crystal & symmetry & method & electronic density of states N(E_F) with SO coupling [per eV per atom] \\
\hline
Ba5BiP2 & I4/mcm & r2SCAN+rVV10 & 0.09 \\
UNi5Ge3 & Pnma & r²SCAN & 0.72 \\
LaYAgAu & Amm2 & r²SCAN & 0.71 \\
Y2Ni3PtAs4 & P-4m2 & r²SCAN & 0.41 \\